Calculated properties

Within r2SCAN+rVV10, rearranged bare monoclinic HfO2(001) after adsorption of 2.8 HCl/nm² (1.05 nm² surface cell) is found to have a mean Bader charge before the modification (surface O bonded to 1 H of the added atoms) of -1.28 e, a mean Bader charge after the modification (surface O bonded to 1 H of the added atoms) of -1.32 e, a mean length of the intact back bonds to Hf before the modification (surface O bonded to 1 H of the added atoms) of 1.975 Å and a mean length of the intact back bonds to Hf after the modification (surface O bonded to 1 H of the added atoms) of 2.128 Å.